First-principles data

At the rev-vdW-DF2 level, the reaction Rh(cod)* + O* → Rh(cyclo[CH2CH2CHCHCH2CHCHCH])* + OH* on Rh(211) (cod: 1,5-cyclooctadiene) (remark: this method puts whole depositions too far uphill) shows a reaction energy (each species adsorbed separately) of -0.34 eV. At the r²SCAN molecular dynamics level, the recoil ejection of O from the surface of bare m-ZrO2(-111) surface (10.53 eV primary knock-on atom O, 0.45 Å deeper than the outermost atom, 3 O–Zr bonds to the slab, directed along the normal toward vacuum, 1.33 nm² cell, 0 K, one simulation) shows a force pulling the O back (at 4.86 fs) of 3.94 eV/Å, a force pulling the O back (at 10.25 fs) of 5.44 eV/Å, a force pulling the O back (at 15.64 fs) of 4.92 eV/Å, a force pulling the O back (at 23.83 fs) of 1.71 eV/Å, a force pulling the O back (at 33.71 fs) of 1.26 eV/Å and a force pulling the O back (at 43.21 fs) of 0.91 eV/Å. According to RPBE//rev-vdW-DF2, CH3C(N)NCHO adsorbed on Cu(111) (remark: the same calculation in rev-vdW-DF2 missed its lab check) has a formation energy (against CH4(g), NH3(g), H2O(g) and H2(g)) of 6.37 eV. According to one-shot HSE06 on r²SCAN+rVV10 orbitals and geometries, a suspended 6-cation-layer-thick TiO2 membrane cut parallel to the (001) plane of anatase (I41/amd) (2×2 periodicity, 3 × (oxygen exchanged for NH) on each of the two faces per 57 Å² cell) (remark: not checked against measurements; sensitive to the arrangement of H; one-shot gaps come out too wide in this compound; the k-mesh can miss a band edge) has an electron affinity (from the bulk band edge, mean of both faces) of 3.44 eV. At the RPBE-D3//r²SCAN+rVV10 level, RuO4 adsorbed at the fluorinated (-111) face of monoclinic HfO2, 18.3 F per square nanometre (associative (non-dissociative) adsorption at 0.76 nm⁻²) (remark: not checked against measurements; the surface is metastable, as it has a lower form; a bond of the surface opens) shows an adsorption energy (negative if bound) of -0.37 eV. According to r²SCAN+rVV10//rev-vdW-DF2, the reaction CH3CH(CH3)OH(g) → 1/2 C(s) + 1/2 CO2(g) + 2 CH4(g) (remark: not checked against measurements) has an electronic reaction energy of -0.63 eV, a reaction free energy with each gas at 1 bar (200 °C) of -1.68 eV, a reaction free energy with each gas at 1 bar (300 °C) of -1.87 eV and a reaction free energy with each gas at 1 bar (400 °C) of -2.05 eV. According to RPBE on rescaled rev-vdW-DF2 geometries, Cl substituting for one Si atom at a depth of 3.1 Å in Si-terminated C54 TiSi2(111) (shortest axis a, longest axis c) (remark: the same calculation in rev-vdW-DF2 missed its lab check on pure metals; the clean surface is partly reconstructed) has a substitution energy (Cl taken from gaseous HCl minus ½ H2, Si returned to solid Si) of 2.64 eV and a segregation energy (from the like site 4.4 Å deep, negative if this site is favored) of -0.04 eV. According to ωB97M(2)//PBE0-D3(BJ), the gas-phase reaction ZrCl2(NMe2)2 → ZrCl2(NMe2) + NMe2 (remark: not checked against measurements) has a bond dissociation enthalpy at 298 K of 376.9 kJ/mol. According to r²SCAN molecular dynamics, the recoil ejection of NH from the surface of rearranged form of amorphous Si3N4 with NH2 and NH (kick along the outward normal to the group NH as a whole, which has 2 N-Si bonds to the surface and whose N lies 2.12 Å below the highest atom, 1.16 nm² cell at 0 K) (remark: not checked against measurements; a learned potential made the glass; the threshold for a recoil of one of its atoms alone could be quite different) has a threshold recoil energy of 10.3 eV and a ratio of the threshold recoil energy to the frozen-atom removal energy of 1.40. At the rev-vdW-DF2//r²SCAN+rVV10 level, the reaction HfCl4 → HfCl4* (between the inhibitors) at a full inhibitor layer of 3-hexyne (bound by hexyne → C6H9* + ½ H2; 3.3 per nm²), less one molecule per cell, on clean molybdenum (110) surface (1.54 nm² periodic slab model) (remark: not checked against measurements) shows a reaction energy (from the separated reactants to the adsorbed products) of -1.67 eV. According to transition-state theory on r²SCAN+rVV10, the reaction [C2H3O2]* + Ru(acac)2(CO)2 → [C2H3O2]Ru(acac)2(CO)* + CO (Ru(acac)2(CO)2 = bis(acetylacetonato)dicarbonylruthenium) at a full inhibitor layer of acetic acid (bound by AcOH + OH* → C2H3O2* + H2O; 3.4 per nm²), less one molecule per cell, on a-SiO2 slab with 4.1 surface OH per nm² (1.45 nm² supercell, gas pressure 10 Pa) (remark: not checked against measurements; an unconfirmed saddle; one patch of a glass that a learned potential made; the slab has a lower form; with estimated vibrations) has a log10 of the prefactor of the reaction from the adsorbed state in s⁻¹ (250 °C) of 11.3 and a log10 of the rate constant of the reaction from the adsorbed state in s⁻¹ (250 °C) of -13.2. At the ωB97M-V//ωB97X-D3(BJ) level, the gas-phase ion-pair formation e⁻ + Hf(iPr)Cl3 → HfCl3⁻ + iPr⁺ + e⁻ (remark: not checked against measurements) shows a thermochemical threshold energy at 0 K of 8.94 eV. At the r²SCAN on HSE06 geometries level, a B–Ga defect pair (B_Si–Ga_Si) in Si (charge -1, spin 1/2, about C3v symmetry, nucleus: Si with 3 Si at 2.34 to 2.37 Å and 1 Ga at 2.43 Å, 3.96 Å from the atom with the most spin, mean of 3 alike) (remark: probably depends on the cell's size) shows a net spin on the atom (in its Voronoi cell) of 0.017 electrons. According to r²SCAN, an O atom (bonded to 1 In, 1 Ga and 1 Zn; 2.82 Å from the defect) at an O vacancy (charge +2; the missing O was bonded to 1 In, 1 Ga and 1 Zn; nearest metals In at 2.5 Å, Zn at 2.7 Å, Ga at 2.8 Å, Zn at 3.0 Å and In at 3.1 Å) in amorphous InGaZnO4 of low density (5.24 g/cm³) (remark: not checked against measurements; a learned potential made the glass; without the cell's charged background, about 0.2 eV higher per unit of positive charge; with the core hole its sign may differ) has an initial-state O 1s binding-energy shift (relative to its element's mean in the defect-free film) of 0.22 eV and an initial-state O 1s binding-energy shift (relative to the same atom without the defect) of 0.25 eV. According to DD-RSH-CAM, interstitial Ti in HfZrO4 (space group P21) (an ordered alloy) (remark: this charge state isn't settled) has a distance from the Ti atom to its nearest neighbour, O (charge +4) of 1.87 Å, a distance from the Ti atom to its nearest neighbour, O (charge +3) of 1.92 Å, a distance from the Ti atom to its nearest neighbour, O (charge +2) of 1.94 Å, a distance from the Ti atom to its nearest neighbour, O (charge +1) of 1.95 Å and a distance from the Ti atom to its nearest neighbour, O (charge 0) of 2.03 Å. According to optB86b-vdW, AbC AcB-stacked antiparallel bilayer SnSe2 (ε_biaxial = +2%, registry given bottom first, anions in caps) (remark: not checked against measurements; sensitive to the choice of valence shells) has an interlayer spacing between the facing atomic planes of 2.808 Å. According to ωB97M(2)//PBE0-D3(BJ), the gas-phase reaction Mg(EtCp)2 + H2O → Mg(EtCp)(OH) + EtCpH (remark: not checked against measurements; the saddle lies below the separated products; the barrier from the reactants' complex may be much higher) has an activation enthalpy at 298 K (one step, from separated reactants) of 18.1 kJ/mol. According to HSE06-D3(BJ)//r²SCAN+rVV10, the reaction H2(g) + F* → H* + HF(g) (exchange with a surface group; the two bonds swap partners) at a surface Ge atom on F-covered Ge(111) (1.25 nm² cell) (remark: not checked against measurements; a state may be no true minimum) has a reaction energy (from the separated reactants to the adsorbed products, before desorption) of -0.26 eV and a desorption energy of the gaseous product of 0.20 eV. At the DD-r²SCAN level, a vacancy of N in wurtzite AlN (space group P63mc) (net spin 0 μB at charge -1 and 1 μB at charge -2) (remark: the spin is unsure; a lower electronic state was found; such values missed their lab check) shows a relaxation energy (charge -1, from the geometry of charge -2) of 1.08 eV, a Huang Rhys factor (charge -1, from the geometry of charge -2) of 25, an effective phonon energy (charge -1, along the -1/-2 configuration coordinate) of 39 meV, a relaxation energy (charge -2, from the geometry of charge -1) of 1.07 eV, a Huang Rhys factor (charge -2, from the geometry of charge -1) of 25 and an effective phonon energy (charge -2, along the -1/-2 configuration coordinate) of 37 meV. According to HSE06//r²SCAN+rVV10, rearranged F-containing amorphous Al2O3 after adsorption of 0.9 HF/nm² (in-plane supercell area: 1.11 nm2) (remark: a rebuilt layer, which a real surface needn't reach; one patch of a glass that a learned potential made) has a highest occupied level of the slab's upper half (relative to vacuum) of -9.74 eV and a lowest unoccupied level of the slab's upper half (relative to vacuum) of -3.17 eV. At the r²SCAN+rVV10//rev-vdW-DF2 level, the reaction IrCp(CO)2(g) + 29/2 H2O2(g) → Ir(s) + 7 CO2(g) + 17 H2O(g) (remark: this method missed its lab check, putting depositions too far uphill) shows an electronic reaction energy of -47.99 eV, a reaction free energy with each gas at 1 bar (200 °C) of -53.47 eV, a reaction free energy with each gas at 1 bar (300 °C) of -54.56 eV and a reaction free energy with each gas at 1 bar (400 °C) of -55.62 eV. At the rev-vdW-DF2 level, Al(CH3)2Br adsorbate on Al3Ta(110), Al-terminated shows a shortest bond from adsorbate Al to surface Al of 2.69 Å, a shortest bond from adsorbate Al to surface Ta of 2.79 Å, a shortest bond from adsorbate Br to surface Al of 2.57 Å, a shortest bond from adsorbate C to surface Al of 2.15 Å, a Al-Br bond length within the adsorbate of 2.55 Å and a longest Al-C bond length within the adsorbate of 2.30 Å. According to r²SCAN+rVV10, a surface Ti atom (bonded to 5 N, and to N of the adsorbate; 0.1 Å below the adsorbate-free surface's top heavy atom) beside intact adsorbed Hf(NMe2)4 on pristine TiN(100) (coverage 0.86 × 10¹⁴ cm⁻²) has a shortest bond length Ti-N of 2.06 Å, a longest bond length Ti-N of 2.21 Å and a bond length Ti-N (to the adsorbate) of 2.39 Å. At the transition-state theory on optB88-vdW//r²SCAN+rVV10 level, the reaction Ru(tmm)(CO)3 → Ru(tmm)(CO)2* + CO* (Ru(tmm)(CO)3 = tricarbonyl(trimethylenemethane)ruthenium) at a full inhibitor layer of CF3COOH (bound by CF3COOH → C2O2F3* + ½ H2; 6.3 per nm²) on clean ruthenium (0001) surface (1.57 nm² supercell, gas pressure 10 Pa) (remark: not checked against measurements; a structure isn't fully relaxed; a surface atom is drawn up, over an unknown barrier; from a constrained structure, not a true saddle; its electronic state is in doubt; other bonds change too; the final products' energy is unknown; the inhibitors move aside, over an unknown barrier; the top may be a constrained point on the way into the layer; with estimated vibrations) shows a log10 of the net rate per site in s⁻¹, ignoring competing reactions (150 °C) of -64.8, a log10 of the net rate per site in s⁻¹, ignoring competing reactions (250 °C) of -52.6 and a log10 of the net rate per site in s⁻¹, ignoring competing reactions (350 °C) of -44.3.